First-principles data

According to r2SCAN, Ra2YInO5 [P4/nmm] has a formation energy of -2.74 eV/atom.
According to r2SCAN+rVV10, Ca4MgCdSb4 [Cm] has an atomic volume of 29.4 Å³ per atom.
According to r2SCAN, MnFe2IrO8 [C2/m] has an atomic volume of 10.0 Å³ per atom.
According to r2SCAN, Cu2GeTe3 (copper germanium telluride) [Imm2] has a formation energy of -0.12 eV/atom. Measurements on Cu2GeTe3 (phase not stated) find a formation enthalpy of -92 kJ/mol, or -0.159 eV/atom (298 K, EMF).
At the optB86b-vdW level, PdSeS [P21] shows a net magnetic moment μ of 0.00 μ_B/atom.
According to r2SCAN+U, Rb2CoCl6 [Fm-3m] (remark: the magnetic order is undecided) has a net magnetic moment μ of 0.11 μ_B/atom.
At the r2SCAN level, CsMnAs [P4/nmm] shows a net magnetic moment μ of 0.00 μ_B/atom.
According to r2SCAN, RbFeS2 [C2/c] has an atomic volume of 27.1 Å³ per atom.
At the r2SCAN level, ScNi2Al [Fm-3m] shows a crystal density of 5.80 g/cc, an energy above the convex hull of competing phases of -12 meV atom⁻¹, a cohesive energy of the solid of 4.85 eV/atom and a D(EF) of 0.54 per eV per atom.
According to r2SCAN, LiCuMnS2 [I212121] has a calculated energy band gap of 2.07 eV.
At the HSE06 level, Li2HfS3 [P21/m] shows a calculated energy band gap of 2.21 eV.
At the r2SCAN+U level, FeAlF6 [R-3] shows a net magnetic moment μ of 0.00 μ_B/atom.
According to r2SCAN, V5S4 [I4/m] has a crystal density of 5.04 g/cc and a D(EF) of 0.60 per eV per atom.
According to r2SCAN, V4Cr2C3H3 [C2/m] has a net magnetic moment μ of 0.00 μ_B/atom.
At the r2SCAN+D4 level, LiRhBi3 [I23] shows a formation energy of -0.15 eV/atom.
At the r2SCAN+U level, La2NiCoO6 [R-3] shows a crystal density of 7.12 g/cc and an energy above the convex hull of competing phases of -13 meV atom⁻¹.
At the r2SCAN level, LaLu4N5 [R-3m] shows a modulus of rigidity (G) of 127.4 GPa and a tensile modulus of 306 GPa.
According to HSE06, W3Se4Br2Cl2 [Cm] has a calculated energy band gap of 1.50 eV.
At the r2SCAN+rVV10 level, Mo(OH)3 [P1] shows a formation energy of -1.32 eV/atom.
At the PBE level, Sc2TaGa2 [I41/amd] shows a crystal density of 6.88 g/cc, an energy above the convex hull of competing phases of 19 meV atom⁻¹, a cohesive energy of the solid of 4.79 eV/atom and a D(EF) of 0.86 per eV per atom.
According to r2SCAN+U+rVV10, Tl3CrBr3Cl2 [C2/c] has a calculated direct band gap of 1.58 eV.
At the r2SCAN+rVV10 level, KCuBr2Cl [I4/mcm] shows a formation energy of -1.15 eV/atom.
According to r2SCAN+rVV10, Rb2HgI4 [P21] has a formation energy of -1.14 eV/atom.
At the r2SCAN+rVV10 level, RbBeP [P4/nmm] shows a crystal density of 3.31 g/cc, an energy above the convex hull of competing phases of 133 meV atom⁻¹ and a cohesive energy of the solid of 3.21 eV/atom.